Computed values

formula & symmetry & system & theory & third-order anharmonic force in classically sampled thermal configurations as a percent of the harmonic force & percent 4-phonon contribution to τ⁻¹ of heat-carrying phonons & percentage contribution of tunneling to thermal conductivity \\
\hline
CrMo2Se4S2 & Pc, #7 & T = 300 K & r²SCAN+rVV10 & 13 & 3 & 1 \\
CsNiBr3 & P6_3/mmc, #194 & T = 300 K & r²SCAN+U+rVV10 & 25 & 19 & 9 \\
CdP2 & I4_122, #98 & T = 600 K & r2SCAN & 22 & 16 & 5 \\
Zn2SnGeN4 & Pmn2_1, #31 & T = 600 K & r2SCAN & 21 & 9 & 2 \\
PdF3 & P321 & at 300 K & r2SCAN & 22 & 16 & 26 \\
Zn2GeSe4 & I-42m, #121 & T = 300 K & r2SCAN & 19 & 9 & 1 \\
YAlS3 & Pnma, #62 & T = 600 K & r2SCAN & 23 & 17 & 42 \\
K2Pd3S4 & Fddd, #70 & T = 300 K & r2SCAN & 22 & 22 & 12 \\
Mg4GeSi & P4/mmm, #123 & T = 600 K & r2SCAN & 27 & 13 & 7 \\
IrPS & P213 & at 600 K & r2SCAN & 13 & 4 & 0.00 \\
FeAl(BO3)2 & R-3, #148 & T = 600 K & r²SCAN+U & 17 & 7 & 6 \\
Li2PdO2 & Immm, #71 & T = 600 K & r2SCAN & 27 & 16 & 4 \\
Cu2ZnSiSeS3 & Cm, #8 & T = 300 K & r2SCAN & 20 & 13 & 2 \\
SrPt2O6 & P-31m, #162 & T = 300 K & r2SCAN & 14 & 7 & 2 \\
Cs2Pd3Te4 & Fmmm, #69 & T = 300 K & r²SCAN+rVV10 & 24 & 13 & 6 \\
MgAl2Te4 & I-42m, #121 & T = 600 K & r²SCAN+rVV10 & 27 & 18 & 3 \\